{"compound": "cubic AlIrRuMg", "space_group": "F-43m", "method": "PET-OMat-S (machine-learned potential)", "remark": "without LO-TO splitting", "highest zone-center phonon frequency [cm-1]": 342}
{"compound": "orthorhombic ZnTi3B4", "space_group": "Pmmm", "method": "GGA-PBEsol", "volume [Å³/atom]": 9.9}
{"compound": "YScO3", "space_group": "P63/mmc", "method": "BLYP", "volume [Å³/atom]": 14.2}
{"compound": "tetragonal Ag3LiRu2Sc6", "space_group": "I4mm", "method": "PET-OMat-S (machine-learned potential)", "volume [Å³/atom]": 19.0}